| Crystal | Symmetry | System | Theory | Bulk modulus B [GPa] |
|---|---|---|---|---|
| monoclinic intermetallic CoPdPtNi2 | Pc, no. 7 | (2+2) SL | EAM (force field) | 190 |
| SiGeS4 | Pbcm | 2 + 2 superlattice | MACE-MPA-0+D3(BJ) (machine-learned potential) | 21 |